Computed values

## O vacancy with added N near the amorphous SiO2/amorphous InGaZnO4 interface (model 2), z = 3.2 Å into amorphous InGaZnO4, with z = 0 at interface 1
TASK results
remark: one site in one model; a metastable level in HSE06; the same calculation in HSE06 missed its lab check
defect level (+1/0) above EV of a-InGaZnO4: 0.21 eV
defect level (0/-1) above EV of a-InGaZnO4: 0.08 eV

## C on O's site with added F near the interface of amorphous Al2O3 on amorphous InGaZnO4, 6.3 Å into the amorphous InGaZnO4 from interface 2
TASK results
remark: one site in one model; the glass itself may hold the carrier; includes a wider rearrangement of the stack; the same calculation in HSE06 missed its lab check
defect level (+4/+3) above EV of a-InGaZnO4: 0.82 eV